single Hf adatom on bare Ti-terminated TiN(111) by rev-vdW-DF2 (remark: the same calculation in r2SCAN+rVV10 missed its lab check on metal adatoms; the program warned about an electronic state) => Eb of the adatom relative to the free atom (negative = bound) -5.342 eV
amorphous SiO2 with 4.1 OH per nm², etch step (*O)SiF3 + Cl2(g) → *OCl + SiClF3(g) (Cl2 breaking the last Si-O back bond; once the site has reacted with 2 HF), at the Si that starts bonded to F at 1.56, F at 1.57, F at 1.57 and O at 1.60 Å, whose 1.60 Å bond breaks, 1.45 nm² cell by rev-vdW-DF2//r2SCAN+rVV10 (remark: not checked against measurements; one patch of a glass that a learned potential made; one site of one small amorphous model; the surface is metastable, as it has a lower form) => adsorption energy of the pre-reaction complex (negative if exothermic) -0.27 eV, energy of the separated products relative to the separated reactants 1.40 eV, reaction energy from separated reactants to separated products at the most favorable site found 1.33 eV, ΔE (separated reactants → adsorbed products) 1.24 eV, desorption energy of the gas-phase product 0.16 eV
monoclinic ZrO2, Ag_Zr, charge +2, spin 1/2, about C1 symmetry, nucleus: Ag with 6 O at 1.96 to 2.10 Å, part of the defect, 2.87 Å from the atom with the most spin by hybrid DFT (HSE06) (remark: a lower, rearranged state exists) => ∫(ρ↑ − ρ↓) dV over the atom's Voronoi cell -0.003 electrons, p-orbital spin population in the atom's PAW sphere -0.001 electrons
amorphous SiO2 on amorphous InGaZnO4, Ga vacancy with added 2 H (charge -1; 2.4 Å into the amorphous InGaZnO4 from the interface; nearest its centre are H at 1.3 Å, H at 1.4 Å and O at 1.6 Å) in a stack by PBEsol on HSE06 geometries (remark: atoms' shifts narrowly missed their lab check; one small model of the interface; includes a wider rearrangement of the stack; atoms move off their sites) => defect-induced O 1s core-level binding-energy shift without final-state effects, for an individual atom 1.6 Å from the defect centre -0.36 eV, defect-induced O 1s core-level binding-energy shift without final-state effects, for an individual atom 1.8 Å from the defect centre 0.40 eV, defect-induced O 1s core-level binding-energy shift without final-state effects, for an individual atom 1.9 Å from the defect centre -0.91 eV, defect-induced O 1s core-level binding-energy shift without final-state effects, for an individual atom 2.0 Å from the defect centre 0.25 eV, defect-induced Ga 2p core-level binding-energy shift without final-state effects, for an individual atom 2.2 Å from the defect centre -0.07 eV, defect-induced Zn 2p core-level binding-energy shift without final-state effects, for an individual atom 2.7 Å from the defect centre 0.27 eV
cubic Rh (space group Fm-3m, cubic), decohesion at a (111) layer of manganese atoms substituting for rhodium, 4.0 Mn atoms/nm² (1 per 4 primitive surface cells), charge-neutral supercell, cleaved between atomic layers 2.19 Å apart by r2SCAN+rVV10 on r2SCAN geometries (remark: not checked against measurements; r2SCAN probably overstates the clean faces' magnetism) => change in rigid work of separation per Mn atom relative to the pure crystal -0.20 eV, maximum traction under rigid separation (estimated at the r2SCAN peak-traction opening) 35.3 GPa, peak traction change Δσ_max/σ_max,0 relative to the pure crystal (estimated at the r²SCAN peak opening) -4.8 %
hydroxylated β-Ga2O3(010), with 5.8 terminal OH and 5.8 bridging OH per nm², surface O atom (bonded to 2 Ga, and to Ga of the adsorbate; 1.7 Å below the adsorbate-free surface's top heavy atom) beside the adsorbed product of the step O-H* + GaEt3 → O-GaEt2* + C2H6, coverage 0.73 per nm² by HSE06 ΔSCF on r2SCAN+rVV10 geometries (remark: its lab check passed, but had no case like this; the product may have lower forms) => binding energy Eb of the oxygen 1s level with respect to the vacuum level of the surface without adsorbates (calibrated to one measured line) 535.93 eV, ΔEB(O 1s) relative to the substrate line 0.17 eV
bare Ta(110) surface, ordered monolayer of the carboxylic acid C3H6O2 (R-COOH → RCOO* + ½ H2, R = ethyl), 4.35 molecules per square nanometre, with 1 in the computational cell by r2SCAN+rVV10 on rev-vdW-DF2 geometries (remark: this kind of calculation missed its lab check; such changes were mostly too negative; a carboxylate has bent over, and binds through its carbon too) => overlayer-induced change in work function ΔW -1.81 eV
HF-assisted aqueous peroxyacetic acid oxidation of Si-H in the Si(SiH3)2(OH)-H model cluster of silicon, 3 additional explicit water molecules, 1 M preassociated etchant, stepwise oxidation by PBE0-D3(BJ)/SMD//B3LYP-D4 (remark: this method missed its lab check; the change with temperature is unreliable) => lg(k/s⁻¹) per bond from Eyring theory at 80 °C and c(preassociated etchant) = 1 mol/L -1.8
amorphous InGaZnO_x (In/Ga/Zn molar ratio 10/1/1), O atom (bonded to 3 In; 3.41 Å from the defect) at an O vacancy with one H 2.1 Å away (charge -1; as H on metal; the missing O was bonded to 3 In and 1 Zn; the metals nearest to the vacant site are In at 1.6 Å, In at 1.8 Å, Zn at 2.4 Å, In at 2.8 Å and In at 3.5 Å) by DFT (r2SCAN) (remark: not checked against measurements; a learned potential made the glass; it may ionize in a larger cell; metals trap two of the electrons, and in HSE06 such forms are almost never as stable as charge +1; without the cell's charged background, about 0.2 eV higher per unit of positive charge; with the core hole its sign may differ) => initial-state O 1s core-level binding energy shift relative to the O average in the defect-free film -0.72 eV, O 1s binding energy shift without final-state effects, relative to the same atom in the absence of the defect 0.09 eV
zinc-blende BN, H_i–V_B, charge -2, C3v symmetry, atom: the defect's H, with 1 N as neighbours by DFT (r2SCAN) => largest eigenvalue of the on-site force-constant matrix (all other atoms held fixed) 28.6 eV/Å², intermediate principal value of the onsite force-constant tensor Φii (all other atoms clamped) 5.11 eV/Å², smallest eigenvalue of the on-site force-constant matrix with all other atoms held fixed 4.92 eV/Å², harmonic ZPE(H) − ZPE(D) 90 meV
amorphous In-Ga-Zn oxide (In:Ga:Zn = 4:1:1), O atom (neighbours Zn at 1.98 Å (which has 5 O), In at 2.06 Å (5 O), In at 2.11 Å (5 O)), defect-free, quenched sample 7, rearranged to a lower form, 1 eV broadening, energy scale calibrated to ZnO's measured peak by LAK with a full core hole on r2SCAN geometries (remark: not checked against measurements; a learned potential made the glass) => O K-edge σ_abs at peak 1 of 3 0.97 Mb, O K-edge XAS intensity at the top of peak 2 of 3 (as a cross section) 0.62 Mb, O K-edge absorption cross section at the 3rd of 3 peaks 0.45 Mb
aqueous cleavage of the Si-Si bond of SiHF-Si on an edge of a ten-atom silicon cage capped with H, as on a (100) face (a cluster model of silicon), by OH⁻ with N(CH3)4⁺, reactants plus 3 explicit H2O, preformed etchant complex conc. 1 M, associative mechanism by ωB97M-V/C-PCM//B3LYP-D4 (remark: this method missed its lab check; rough, as its top isn't a saddle) => ΔG‡(25 °C, largest rise from reactants or any earlier minimum) 35.0 kJ/mol, lg(k/s⁻¹) per bond from Eyring theory at 25 °C and c(preassociated etchant) = 1 mol/L 6.7
amorphous HfO2 with 6.7 OH per nm², then with OH replaced by Br at 6.7 per nm², recoil ejection of HfBr2 from the surface, 11.31 eV recoil of HfBr2 as a whole along the outward surface normal, 2 Hf-O and 1 Hf-Br bonds to the surface, Hf 2.07 Å below the highest atom, 1.19 nm² cell, 0 K, single trajectory, departing fragment = kicked atoms plus any ligands still attached, minus any atoms that broke away by r2SCAN molecular dynamics (remark: may be off, as the trajectory didn't conserve energy well; a learned potential made the glass) => rise of the departing fragment at 191.23 fs 3.52 Å, rise of the departing fragment at 227.13 fs 4.04 Å, rise of the departing fragment at 262.97 fs 4.52 Å, rise of the departing fragment at 307.73 fs 5.02 Å, rise of the departing fragment at 363.93 fs 5.51 Å
initially clean asymmetric-dimer Si(100)-p(2×2) with HCl added to a coverage of 6.8 × 10¹⁴ cm⁻², recoil ejection of H from the surface, individual trajectory of hydrogen recoiling perpendicularly outward from 1.87 Å below the slab's highest atom, initial kinetic energy 3.861 eV, 1 H–Si bond to the surface, 0 K, 1.18 nm² cell by r2SCAN molecular dynamics => m(H) within the atomic spheres at t = 2.1 fs 0.00 μ_B, m(H) within the atomic spheres at t = 4.93 fs 0.00 μ_B, m(H) within the atomic spheres at t = 9.61 fs 0.32 μ_B, m(H) within the atomic spheres at t = 18.1 fs 0.36 μ_B, m(H) within the atomic spheres at t = 29.1 fs 0.38 μ_B, m(H) within the atomic spheres at t = 40.05 fs 0.38 μ_B
Au substituting for Nb in amorphous Ni60Nb40, arithmetic mean over sites by PBEsol on r2SCAN geometries (remark: the same calculation in r2SCAN missed its lab check; a learned potential made the glass; only 2 sites gave a value; sites were chosen for an easy hop of the host's atom) => vacancy-hop activation energy relative to Nb self-diffusion (migration barrier difference minus binding energy) 0.19 eV
gaseous Sn(dmamp), name: (1-dimethylamino-2-methyl-2-propoxo)tin by G0W0@ωB97X-D3(BJ)//ωB97X-D3(BJ) (remark: not checked against measurements) => EB of occupied level 1 (numbered from the HOMO, degenerate levels grouped) 5.6 eV, EB of occupied level 2 (numbered from the HOMO, degenerate levels grouped) 8.7 eV, EB of occupied level 3 (numbered from the HOMO, degenerate levels grouped) 9.1 eV, EB of occupied level 4 (numbered from the HOMO, degenerate levels grouped) 9.2 eV, EB of occupied level 5 (numbered from the HOMO, degenerate levels grouped) 9.5 eV, EB of occupied level 6 (numbered from the HOMO, degenerate levels grouped) 10.0 eV
a-Ga-Zn-O (cation ratio Ga:Zn = 5:1), O atom (neighbours Ga at 1.83 Å (which has 4 O), Ga at 1.87 Å (5 O), Ga at 1.93 Å (5 O); 2.48 Å from the defect) at an O vacancy holding two H (charge 0; as two H on metals; the missing O was bonded to 3 Ga; nearest metals Ga at 1.9 Å, Ga at 2.1 Å, Ga at 2.6 Å, Ga at 3.0 Å and Ga at 3.4 Å) by DFT (r2SCAN) (remark: such values missed their lab check; a learned potential made the glass) => ¹⁷O C_Q 5.76 MHz, ηQ 0.30
PH3 adsorbed on Al/Cu-terminated θ-CuAl2(101) by detailed balance with unit sticking on optB88-vdW//rev-vdW-DF2 (remark: the same calculation in rev-vdW-DF2 missed its lab check on binding energies) => log10 k_des(200 °C) in s⁻¹ 10.4, log10 k_des(300 °C) in s⁻¹ 11.2, log10 k_des(400 °C) in s⁻¹ 11.7
bixbyite In2O3, Al_In–Al_In, charge +1, spin 1/2, on the In site with 6 O at a mean 2.18 Å and the In site with 6 O at a mean 2.19 Å, about C1 symmetry, nucleus: In with 6 O at 2.13 to 2.25 Å, 3.88 Å from the atom with the most spin by r2SCAN on HSE06 geometries (remark: the isotropic part lacks core polarization) => ¹¹⁵In isotropic hyperfine constant -59.1 MHz, axial component of the ¹¹⁵In hyperfine tensor, (A∥ − a_iso)/2 1.84 MHz
amorphous In-Ga-Zn oxide (In:Ga:Zn = 3:1:1), H atom (neighbours Ga at 1.55 Å (which has 4 O), Ga at 2.14 Å (4 O); nearest O at 2.52 and 2.52 Å; H at 2.26 Å) at an O vacancy holding two H (charge 0; as two H on metals; the missing O was bonded to 1 In and 2 Ga; nearest metals Ga at 2.0 Å, Ga at 2.2 Å, In at 2.7 Å, In at 3.4 Å and In at 3.6 Å) by LAK on r2SCAN geometries (remark: such values missed their lab check, which had only other elements; a learned potential made the glass) => quadrupolar coupling C_Q(²H) 0.090 MHz, ηQ 0.11
Ru(0001)-(2×2) with 0.25 ML of O in hcp sites, Ti atom (bonded to 4 F, and to O of the surface) of intact adsorbed TiF4, adsorbate coverage of 0.99 per nm² by PBEsol ΔSCF on r2SCAN+rVV10 geometries (remark: not checked against measurements; a bond of the surface opens; less sure for a transition metal in a compound) => Ti 2p3/2 BE shift from Ti with 4 bonded F neighbors in TiF4 vapor (WF of the adsorbate-free surface added) -5.26 eV
antipolar orthorhombic (Pbca) Hf0.5Zr0.5O2 with Na on 6.25% of the cation sites and compensating vacancies on 4.69% of the O sites, stress-free, one quasi-random Hf15Zr15Na2O61 cell by r2SCAN+rVV10 => effective coordination number (ECN) of O 3.4, average bond length of O 2.131 Å
Al2SbAs (space group P-4m2), Fe on Al's site, an ordered alloy by r2SCAN+rVV10 => no. of unpaired electrons for defect charge 0 5, no. of unpaired electrons for defect charge -1 4, local magnetic moment on the Fe atom in charge state 0, within its PAW sphere 3.55 μ_B, local magnetic moment on the Fe atom in charge state -1, within its PAW sphere 3.27 μ_B
reaction TaI5(g) + (CH3)2NNH2(g) → TaN(s) + HCN(g) + 2 H2(g) + 5/2 I2(g) + CH3(g) by rev-vdW-DF2 (remark: this method missed its lab check, putting depositions too far uphill) => ΔE_elec of reaction 3.90 eV, Gibbs free energy of reaction at 200 °C and 1 bar partial pressure of each gas 0.34 eV, Gibbs free energy of reaction at 300 °C and 1 bar partial pressure of each gas -0.25 eV, Gibbs free energy of reaction at 400 °C and 1 bar partial pressure of each gas -0.84 eV
second transition state of Si-O bond breaking during aqueous etching of SiO2 with HF (modeled by the SiF3-OSiH3 cluster), 4 further explicit waters, etchant at 1 mol/L, associative path; at this point: Si-O forms by ωB97M-V/SMD//B3LYP-D4 => Wiberg bond index of the Si–O bond to the leaving group 0.62, IAO charge on the central Si atom 2.03 e, charge of the departing O atom in the intrinsic atomic orbital basis -0.99 e, bond order (Wiberg) of the nascent Si–O bond 0.06
near-interface Si dangling bond with three Si back-bonds at HfO2/Si(001), 0.7 Å into the Si from interface 2, the lower (001) face of Si against HfO2, total charge 0, reaction: Si-Cl + H2O → Si-OH + HCl by HSE06 + transition-state theory with a kT/h prefactor (remark: one path at one site in one model; an end point may not be fully relaxed; not checked against measurements) => log10(k_forward [s⁻¹]), ZPE included, at 125 °C 1.5, log10(k_forward [s⁻¹]), ZPE included, at 400 °C 6.4
tetragonal GeO2, Y_Ge, charge +1, spin 1, about C2v symmetry, nucleus: Ge with 6 O at 1.79 to 1.94 Å, 1.94 Å from the atom with the most spin, mean of 2 alike by PBEsol on HSE06 geometries (remark: not a gapped ground state in this method) => ⁷³Ge quadrupolar coupling constant 23.0 MHz, ∫(ρ↑ − ρ↓) dV over the atom's Voronoi cell -0.006 electrons
amorphous CaMgSi2O6, reaction Ca-O + H2 → Ca-H + H-O of one molecule with one Ca-O bond, at one 2.31 Å bond picked for a low transition state, with the attacked Ca bonded to 6 O, and the leaving O to 1 Si and 2 Ca at angles of 108° and 132° to the bond by PBE0-D3(BJ) on r2SCAN+rVV10 geometries (remark: the same calculation in r2SCAN+rVV10 missed its lab check on reaction energies; a learned potential made the glass; other bonds change too; the search is unsure in glasses with a metal; the attacked bond doesn't fully break) => reaction energy ΔE referenced to the isolated molecule and the bare glass, negative if favorable 0.69 eV
thermal ALD of RhAl on Al/Rh-terminated RhAl(110) from RhCp(CO)2, then Al(CH3CH(CH2)CH3)3, doses: 10 Pa for 2 s then 100 Pa for 10 s, with 5 s purges by a mean-field microkinetic model on RPBE//rev-vdW-DF2 (worse than guessing on published processes) (remark: this model missed its lab check; the model has no sink for the precursor's carbon, so any that stays limits growth; no growth of RhAl, with solid C favoured; that may be false, as this functional puts deposition too far uphill; not yet steady) => net Al GPC at 300 °C 0.00 atoms/nm², net Rh GPC at 300 °C 0.00 atoms/nm²
gas-phase dissociation BCl2(hfac)⁺ → BCl2 + hfac⁺ (rearranged), hfac: hexafluoroacetylacetonato by ωB97M-V//ωB97X-D3(BJ) (remark: not checked against measurements) => dissociation energy at 0 K 5.47 eV
Co interstitial in a-Zn2SiO4, mean of per-cell minimum-energy sites by DFT (r2SCAN) (remark: not checked against measurements; a learned potential made the glass; charge or spin leaves the guest in some cells) => (0/+2) transition level above the valence band 2.29 eV
ZrSi2 (space group Cmcm), free-standing 0.83 nm diameter [100] nanowire, 12 atoms per repeat, as Zr4Si8, 300 K, current along the wire by PBEsol on rescaled r2SCAN geometries (remark: not checked against measurements; partly reconstructed from the ideal cut) => ballistic quantum conductance at ΔEF = -0.2 eV 1.87 G₀, ballistic quantum conductance at ΔEF = -0.1 eV 2.05 G₀, ballistic quantum conductance at ΔEF = +0.1 eV 2.25 G₀, ballistic quantum conductance at ΔEF = +0.2 eV 3.17 G₀